DFT results

1. Br14 Mn3 Na6 (space group P3): r²SCAN+U+rVV10 me*[001] 30 m_0
2. Mg1 Te2 Zn1 (space group Pna21): r²SCAN+rVV10 me*[001] 0.15 m_0, conduction-band effective mass along b 0.18 m_0, electron effective mass along a 0.19 m_0
3. CoMn2O4 (space group I41/amd): r²SCAN+U conduction-band effective mass parallel to the ab plane 0.90 m_0, me*[001] 3.0 m_0
4. Br1 Cs2 O2 (space group C2/m): r²SCAN+rVV10 conduction-band effective mass along b 10 m_0
5. Al1 La1 O6 W1 (space group P312): r²SCAN conduction-band effective mass parallel to the ab plane 1.2 m_0, me*[001] 2.1 m_0
6. Tl3MnBr6 (space group P-1): r²SCAN+U+rVV10 electron effective mass me* (5° off the b-axis) 0.77 m_0, me* (7° from [100]) 1.4 m_0, me* at 6° from the ab-plane normal 3.0 m_0
7. Mn1 Pb4 S14 Sb6 (space group P21/c): r²SCAN me* (2° from [100]) 0.25 m_0, me* at 2° from the ab-plane normal 1.9 m_0, conduction-band effective mass along b 2.5 m_0
8. K2Pt(CN)4Cl2 (space group P21/c): r²SCAN conduction-band effective mass along b 1.7 m_0, electron effective mass me* at 3° from c 3.6 m_0, electron mass in a direction 3° away from the perpendicular to the b–c plane 6.9 m_0